Computed values

Formula  Symmetry  System  Method  Remark  Result
gaseous MoCpBr  -  name: bromo(cyclopentadienyl)molybdenum  ωB97M-V//ωB97X-D3(BJ)  -  ground-state spin multiplicity 3
a free-standing (001) film of 6 cation layers cut from tetragonal (P42/nmc) HfO2  -  indexed on a 3.6 × 3.6 × 5.2 Å cell, 2×1 cell, bare  r2SCAN+rVV10  not checked against measurements; it may have no barrier to the lower form; only metastable  surface energy (mean of both faces) 1.78 J/m²; energy relative to the bulk monoclinic (P21/c) phase 597.5 meV per cation; energy above the lowest structure found for this film 49 meV per cation; magnitude of the difference between its faces' vacuum levels 0.00 eV
Hf₀.₅Zr₀.₅O₂ in the polar orthorhombic (Pca2₁) phase with anion-site N (3.12%) and compensating vacancies on 1.56% of the O sites  -  stress-free, one Hf₁₆Zr₁₆O₆₁N₂ SQS, monodomain, 1 = long axis, 3 = polarization direction with fluorite as the nonpolar reference  r2SCAN+rVV10  not checked against measurements  piezoelectric constant d33 -1.5 pm/V; piezoelectric constant d31 -1.9 pm/V; piezoelectric constant d32 -2.4 pm/V; piezoelectric constant d15 -1.9 pm/V; piezoelectric constant d24 7.5 pm/V; piezoelectric constant d33,f of a clamped film (along c) -2.88 pm/V
alpha-Al₂O₃  R-3c  pair made of a Ge-for-Al substitution and the Al vacancy, charge -1, spin 1/2, about C1 symmetry, nucleus: Al with 6 O at 1.84 to 1.99 Å, 1.99 Å from the atom with the most spin  HSE06  the isotropic part lacks core polarization  principal ²⁷Al hyperfine value (smallest in size) -10.4 MHz; principal ²⁷Al hyperfine value (middle in size) -13.2 MHz; principal ²⁷Al hyperfine value (largest in size) -13.4 MHz
ordered Mg₀.₆₂₅Hg₀.₃₇₅  P6₃/mcm  r2SCAN-relaxed structure  LAK + Boltzmann transport with a constant mean free path  not checked against measurements  transverse orbital magnetoresistance Δρ/ρ (averaged over three axes, with field times mean free path at 100 T nm) 6.2 %; transverse orbital magnetoresistance Δρ/ρ (averaged over three axes, with field times mean free path at 1000 T nm) 99 %; longitudinal orbital magnetoresistance Δρ/ρ (averaged over three axes, with field times mean free path at 100 T nm) 3.3 %; longitudinal orbital magnetoresistance Δρ/ρ (averaged over three axes, with field times mean free path at 1000 T nm) 33 %
a-InGaZnO₄ (cooling rate 270 K/ps)  -  O atom (bonded to 1 In, 2 Ga and 1 Zn; 3.21 Å from the defect) at an O vacancy (charge 0; the missing O was bonded to 1 In and 2 Zn; nearest metals Zn at 1.4 Å, In at 1.7 Å, Zn at 1.8 Å, In at 3.2 Å and Zn at 3.5 Å)  r2SCAN  not checked against measurements; a learned potential made the glass; the structure isn't a minimum in HSE06; with the core hole its sign may differ  initial-state O 1s binding-energy shift (relative to its element's mean in the defect-free film) -0.04 eV; initial-state O 1s binding-energy shift (relative to the same atom without the defect) -0.06 eV
(0001)-oriented β-Si₃N₄ with 6.0 NH₂ and 6.0 NH surface species per nm²  -  band of the skeletal bend at N bonded to two C and Hf (mixed with the skeletal bend at Hf bonded to five N; 3 modes per cell) at the reacting site after the step N-H* + Hf(NEtMe)4 → N-Hf(NEtMe)3* + HNEtMe, A_cell = 1.5 nm²  r2SCAN+rVV10  not checked against measurements; the product may have lower forms  infrared intensity (per cell, field normal to the surface) 4.2 km/mol
clean Ru(0001) surface  -  reaction [C6H15O3Si]* + Hf(OtBu)4 → OtBu* + [C6H15O3Si]Hf(OtBu)3* (Hf(OtBu)4 = tetrakis(tert-butoxo)hafnium) at a full inhibitor layer of trimethoxy(propyl)silane (bound by Si(nPr)(OMe)3 → SiC6H15O3* + ½ H2; 1.9 per nm²), less one molecule per cell,, at a gas pressure of 10 Pa, in a 1.57 nm² simulation cell  transition-state theory on rev-vdW-DF2//r2SCAN+rVV10  not checked against measurements; an unconfirmed saddle; with estimated vibrations  log10 of the rate constant of the reaction from the adsorbed state in s⁻¹ (250 °C) -9.2
α-cristobalite SiO2(101) with 4.9 single silanols per nm²  -  Zr atom (in C6H17N2OZr; bonded to 2 N and O, and to 2 O of the surface) of the adsorbed product of the step O-Zr(NEtMe)3* + H2O → O-Zr(NEtMe)2(OH)* + HNEtMe (earlier: Zr(NEtMe)4 binds at O-H and loses NEtMe as HNEtMe), coverage 0.61 per nm²  PBEsol ΔSCF on r2SCAN+rVV10 geometries  not checked against measurements; the product may have lower forms; less sure for a transition metal in a compound  core-level Zr 3d5/2 binding-energy shift (relative to Zr bonded to 4 N in gaseous Zr(NEtMe)4) 1.13 eV
3C-SiC  -  Si self-interstitial, 3C polytype, charge +1, spin 1/2, about Cs symmetry, nucleus: C with 4 Si at 1.85 to 1.90 Å, 4.25 Å from the atom with the most spin, mean of 2 alike  PBEsol on HSE06 geometries  this charge is never the stable one; the state is in doubt  isotropic ¹³C hyperfine coupling a 32.7 MHz; axial ¹³C hyperfine coupling b (A∥ = a + 2b) 1.74 MHz; net spin on the atom (in its Voronoi cell) 0.021 electrons
Y single atom on free-standing graphene with a V_C defect whose 3 nearest-neighbour atoms are substituted by N  -  -  r2SCAN+rVV10  not checked against measurements; the highest hop lies on one face, not in the crossing; leaving the opening costs more  barrier to pass through the sheet from where it lands 3.24 eV
gas-phase reaction WCl5(CO) → WCl5 + CO  -  -  CCSD(T)//PBE0-D3(BJ)  spin-orbit coupling is treated only roughly  bond dissociation enthalpy at 298 K 33.6 kJ/mol
Mn substituting for Sc at the Σ5 (210)[001] symmetric tilt grain boundary in L12 Al3Sc  -  0.89 solute atoms per nm²  PBEsol  -  magnetic moment of the Mn solute 2.75 μB
hexagonal MoP  -  -  RPBE + Boltzmann transport  the same calculation in r2SCAN missed its lab check  phonon-limited resistivity at 373 K (along a) 17.0 μΩ cm; phonon-limited resistivity at 373 K (along c) 12.6 μΩ cm; phonon-limited resistivity at 373 K (averaged over directions) 15.2 μΩ cm
amorphous In-Ga-Zn oxide (In:Ga:Zn = 3:1:1)  -  O atom (bonded to 2 In and 1 Ga; 2.71 Å from the defect) at interstitial H (charge -1; as H on metal; nearest metals In at 1.7 Å, In at 2.1 Å, In at 3.1 Å, In at 3.5 Å and Ga at 4.0 Å)  r2SCAN  not checked against measurements; a learned potential made the glass; usually not the lowest form at this charge; includes a lasting rearrangement of the glass; without the cell's charged background, about 0.2 eV higher per unit of positive charge; with the core hole its sign may differ  initial-state O 1s binding-energy shift (relative to its element's mean in the defect-free film) 0.28 eV; initial-state O 1s binding-energy shift (relative to the same atom without the defect) 0.05 eV
amorphous In-Ga-Zn oxide (In:Ga:Zn = 2:1:2)  -  O atom (bonded to 2 In and 2 Zn at 1.97 to 2.15 Å), defect-free, quenched sample 3  HSE06 on r2SCAN geometries  such values missed their lab check; a learned potential made the glass  quadrupole coupling C_Q of ¹⁷O -1.73 MHz
one Mn atom on free-standing monolayer graphene with a single C vacancy at 2% biaxial stretching  -  -  rev-vdW-DF2 on r2SCAN+rVV10 geometries  the same calculation in r2SCAN+rVV10 missed its lab check  binding energy (at its deepest site, against the free atom, positive if bound) 6.80 eV; energy relative to the free atom (at the transition state for passing through) -4.70 eV
gaseous SnF4(OH2)  -  name: aquatetrafluorotin  binary-encounter-Bethe (BEB) theory on Hartree-Fock orbitals with an ωB97M-V threshold  not checked against measurements; its ionization threshold is unsure  peak total electron-impact ionization cross section 8.43 Å²; electron energy at the peak of the ionization cross section 114 eV
an adatom of Sb on free-standing monolayer 2H-WSe2  -  -  rev-vdW-DF2  not checked against measurements  formation energy when neutral (from solid Sb) 2.62 eV
TaSi₂ (tantalum silicide)  P6₂22  Ti-for-Si substitution  r2SCAN  -  relaxation volume (243-site supercell) 6.1 Å³; distance from the defect atom to the nearest Si atom 2.61 Å; displacement of the Ti defect atom from the center of its site 0.11 Å; Bader charge of the Ti defect atom 1.18 e
Sc-doped rutile TiO₂ with 2 Sc replacing Ti and 1 O vacancy per 8 formula units  -  lowest-energy arrangement considered, (101) film with in-plane lattice parameters fixed to those of IrO₂, SG P1  LDA  not checked against measurements  strain energy relative to the stress-free cell 30.2 meV per formula unit; mean in-plane stress (positive if tensile) -6.9 GPa; strain imposed on the film's plane through the basal lattice constant (positive if tensile) -3.40 %; strain imposed on the film's plane through lattice constant c (positive if tensile) 3.85 %
isolated Ne⁰–K⁰ atom pair  -  lowest-energy state found, with respect to the isolated atoms  scalar-relativistic CCSD(T)  not checked against measurements  interaction energy (0.125 Å apart) 9675.6 eV; interaction energy (0.15 Å apart) 7109.7 eV; interaction energy (0.2 Å apart) 4150.1 eV; interaction energy (0.25 Å apart) 2604.2 eV; interaction energy (0.3 Å apart) 1741.5 eV; interaction energy (0.35 Å apart) 1232.8 eV
tricarbonyl(2,3-dimethylbutadiene)ruthenium adsorbed on bare W(110)  -  0.88 intact molecules per nm²  r2SCAN+rVV10  at best metastable, as a reacted form is lower in r2SCAN+rVV10  deformation energy of the surface 0.78 eV; deformation energy of the adsorbate 5.51 eV; interaction energy of the deformed adsorbate and surface -12.04 eV; nonlocal dispersion term of the adsorption energy -1.17 eV
amorphous multicomponent oxide with In, Ga and Zn cations in a mole ratio of 1:2:1  -  O atom (bonded to 2 Ga and 2 Zn at 1.81 to 2.33 Å), no defects, quench #1  r2SCAN with semicore states  such values missed their lab check; a learned potential made the glass  quadrupole coupling C_Q of ¹⁷O 2.86 MHz
an isolated pair of neutral Ca and Tl atoms  -  lowest electronic state found, head-on collision, by centre-of-mass energy  scalar-relativistic MP2  not checked against measurements; lacks spin-orbit coupling, which matters here  distance of closest approach (at 1 eV) 2.443 Å; distance of closest approach (at 3 eV) 2.148 Å; distance of closest approach (at 10 eV) 1.806 Å; distance of closest approach (at 30 eV) 1.485 Å; distance of closest approach (at 100 eV) 1.152 Å
clean stepped Si(001)-2×1 with rebonded SB steps  -  reaction PH3(g) → PH2* + H* (dissociative adsorption) at the two atoms of the upper terrace's last dimer (bare Si and bare Si), lateral cell area of 4.73 nm²  rev-vdW-DF2//r2SCAN+rVV10  r2SCAN+rVV10 missed its lab check on barriers; a bare dimer is flat rather than buckled in some state; a structure isn't fully relaxed; other bonds change too; the steps were kept buckled, though a level form with spins is lower in some methods  reverse barrier 1.68 eV
F⁻ attack on a Si(OH)₃-OSi(OH)₃ cluster representing SiO₂ with Si–O bond rupture in aqueous medium  -  no further explicit waters, etchant at 1 mol/L, associative path  B3LYP-D4/C-PCM  this method missed its lab check; with so few waters the separated reactants lie too high, so the etchant seems too reactive  Gibbs energy rise at 25 °C (between the two points that set ωB97M-V's barrier) 57.5 kJ/mol
gaseous Ru(CH3O)Cp(CO)2  -  -  ωB97X-D3(BJ)  -  dipole moment 3.66 D
bare C54-TiSi2(001)  -  surface Ti atom (bonded to 8 Si, and to 2 N of the adsorbate; 1.8 Å below the adsorbate-free surface's top heavy atom) beside intact adsorbed N2, coverage 0.64 per nm²  r2SCAN+rVV10  the thin slab distorts; the surface is metastable, as it has a lower form; a bond of the surface opens  shortest bond length Ti-Si 2.72 Å; longest bond length Ti-Si 2.91 Å; shortest bond length Ti-N (to the adsorbate) 2.25 Å; longest bond length Ti-N (to the adsorbate) 2.27 Å
cyclo[C(CH₂CH₃)CH₂CH₂CH₂CH]* to cyclo[C(CH₂CH₃)CH₂CH₂CHCH]* + H* over Ni-terminated δ-Ni₂Si(100) (axes b < a < c)  -  -  r2SCAN+rVV10//rev-vdW-DF2  the same calculation in rev-vdW-DF2 missed its lab check  activation barrier from the adsorbed reactant 0.87 eV; energy of the transition state relative to the gas-phase reactant -1.01 eV
aqueous cleavage of the Si-O bond of SiH2(SiH3)-OH (a cluster model of silicon) by HF with H3O⁺  -  extra explicit H2O: 3, etchant: 1 mol/L, preassociated, mechanism: associative  PBE0-D3(BJ)/SMD//B3LYP-D4  this method missed its lab check; no saddle was found, so a constrained structure stands in for it  Gibbs energy of the second transition state relative to the separated reactants (Si-O breaks, 25 °C) 20.0 kJ/mol
hydroxylated monoclinic ZrO2(-111), with 4.5 bridging OH per nm²  -  surface Zr atom (bonded to 6 O, and to S of the adsorbate; 1.7 Å below the adsorbate-free surface's top heavy atom; one of 2 alike) beside the adsorbed product of the step OH* + EtSH → SEt* + H2O, coverage 0.75 per nm²  r2SCAN on r2SCAN+rVV10 geometries  the product may have lower forms  Bader charge of Zr (ground state) 2.58 e; Bader charge of Zr (with the core hole, counting its charge) 2.57 e; range of the initial-state Zr 3d5/2 shifts over the like atoms (highest less lowest) 0.28 eV